| formula | case | functional | remark | result |
|---|---|---|---|---|
| F occupying the oxygen site in underdense a-InGaZnO<sub>4</sub> (ρ = 4.75 g cm⁻³) | 3-fold O site, pre-defect distances 1.83/1.85 Å to Ga and 1.90 Å to Zn | HSE06 | a learned potential made the glass; not checked against measurements; one site in one model | transition level (1+/1−) below E<sub>c</sub> -0.38 eV |
| interstitial O in amorphous In-Ga-Zn oxide (In:Ga:Zn = 4:1:1) | at a site where it rests at charge 0 as a peroxide ion, with O bonded to Zn at 2.01 Å, In at 2.21 Å, In at 2.65 Å, and O bonded to In at 2.20 Å, In at 2.26 Å | DD-PBE0 | a learned potential made the glass; not checked against measurements, and a related check on crystals missed; one site in one model; includes a lasting rearrangement of the glass | transition level (0/2−) below E<sub>c</sub> 0.62 eV; transition level (0/2−) above E<sub>v</sub> 2.43 eV |
| substitutional N on the O site in amorphous Ga-Zn-O (Ga:Zn = 1:5) | original O-site coordination: 1 Ga + 3 Zn at 1.82, 1.96, 2.02 and 2.38 Å, respectively | HSE06 | a learned potential made the glass; not checked against measurements, and a related check on crystals missed; the RPA puts such levels lower in energy; one site in one model | transition level (1+/1−) below E<sub>c</sub> 1.18 eV |
| H_i defect in amorphous In-Ga oxide, cation ratio In:Ga = 2:1 | realization no. 8 of the 180-atom cell | r2SCAN | a learned potential made the glass; not checked against measurements; the RPA puts such levels lower in energy; the trap may ionise in a larger cell | trap depth below E<sub>C</sub> of the (+1/-1) level, with the energetically preferred site taken for each charge -1.02 eV |
| substitutional N at the O site in a-InGaZnO with In:Ga:Zn = 1:1:2 | 3-fold O site, pre-defect distances 1.92/1.95 Å to Zn and 2.11 Å to In | HSE06 | a learned potential made the glass; not checked against measurements, and a related check on crystals missed; a single hole may be bound too weakly; one site in one model; includes a lasting rearrangement of the glass | donor level (1+/0) below E<sub>c</sub> 0.18 eV; donor level (1+/0) above E<sub>v</sub> 2.30 eV |
| interstitial O in amorphous In-Ga-Zn oxide (In:Ga:Zn = 2:1:1) | mean over sites | r2SCAN | a learned potential made the glass; not checked against measurements, and a related check on crystals missed; the RPA puts such levels lower in energy | transition level (0/2−) below E<sub>c</sub> 0.69 eV |
| oxygen vacancy in amorphous Ga–Zn–O (Ga:Zn = 1:2) | average of 6 sites, O surrounded by 1 Ga + 2 Zn | HSE06 | a learned potential made the glass; not checked against measurements; the RPA puts such levels lower in energy | (+2/0) level depth below E<sub>C</sub>, both charge states fixed at one site 0.53 eV |
| interstitial O in amorphous In-Ga-Zn oxide (In:Ga:Zn = 1:3:2) | at a site where it rests at charge 0 as a peroxide ion, with O bonded to Ga at 1.87 Å, Zn at 2.07 Å, and O bonded to In at 2.19 Å, In at 2.25 Å | HSE06 (relaxed in HSE06) | a learned potential made the glass; not checked against measurements, and a related check on crystals missed; the RPA puts such levels lower in energy; one site in one model | transition level (0/2−) below E<sub>c</sub> 1.32 eV |